First-principles data

When NiCuAl2 in P4/mmm is calculated with GGA-PBE, the density of states within about 0.2 eV of the Fermi level is 0.226 states/eV per atom, the mean Fermi velocity is 9.264 10⁵ m/s, the shear modulus (Hill average) is 62.09 GPa, the Young's modulus (Hill average) is 162.0 GPa, the elastic constant C11 is 183.0 GPa and the elastic constant C12 is 117.2 GPa.